Simulation summary

Calculations on Ta2Se3S2 [C2/m] with PBE+D3(BJ) yield a mean bond length at the S site for 2-fold coordination of 2.367 Å and a mean bond length at the Se site for 2-fold coordination of 2.595 Å.